- a-SiO2 (4.1 OH/nm²), reaction O-H* + HfCpCl3 → O-HfCl3* + CpH (HfCpCl3 = trichloro(cyclopentadienyl)hafnium) at a full inhibitor layer of (dimethylamino)trimethylsilane (bound by SiMe3(NMe2) + H* → SiC3H9* + C2H7N; 2.8 per nm²), less one molecule per cell,, cell footprint 1.45 nm², gas pressure set to 10 Pa: transition-state theory on HSE06-D3(BJ)//r²SCAN+rVV10 (remark: not checked against measurements; one patch of a glass that a learned potential made; the slab has a lower form; with estimated vibrations) log10 k_fwd (k_fwd in s⁻¹, adsorbed reactant) at 250 °C -3.1
- amorphous Si3N4 with 4.3 NH2 and 4.3 NH per nm², carrying the product of Ru(tmm)(CO)3 → Ru(tmm)(CO)2* + CO, reaction Ru(tmm)(CO)2* + H2 → RuH(CO)2(tmm·H)* (and then RuC6H8O2 leaves to the gas), 1.16 nm² cell, gas at 10 Pa: transition-state theory on HSE06-D3(BJ)//r²SCAN+rVV10 (remark: not checked against measurements; its edge-sharing tetrahedra may be unusually reactive; one patch of a glass that a learned potential made; the slab has a lower form) log10 k_fwd (k_fwd in s⁻¹, adsorbed reactant) at 250 °C 1.9
- amorphous HfO2 with 6.7 OH per nm², reaction HfCl4 → HfCl3* + Cl* at a full inhibitor layer of benzenethiol (bound by PhSH + OH* → C6H5S* + H2O; 4.2 per nm²), 1.19 nm² cell, gas at 10 Pa: transition-state theory on ωB97M-V//r²SCAN+rVV10 (remark: not checked against measurements; one patch of a glass that a learned potential made; with estimated vibrations) log10 k_fwd (k_fwd in s⁻¹, adsorbed reactant) at 250 °C 3.5
- a-Al2O3 (7.2 OH/nm²), reaction O-H* + Mo(MeCp)(CO)2(NO) → O-Mo(CO)2(NO)* + MeCpH (Mo(MeCp)(CO)2(NO) = dicarbonyl(methylcyclopentadienyl)(nitrosyl)molybdenum) at a full inhibitor layer of aniline (bound by aniline + OH* → C6H6N* + H2O; 4.5 per nm²), less one molecule per cell,, cell footprint 1.11 nm², gas pressure set to 10 Pa: transition-state theory on HSE06-D3(BJ)//r²SCAN+rVV10 (remark: not checked against measurements; from a constrained structure, not a true saddle; one patch of a glass that a learned potential made; the slab has a lower form; with estimated vibrations) log10 k_fwd (k_fwd in s⁻¹, adsorbed reactant) at 250 °C -35.2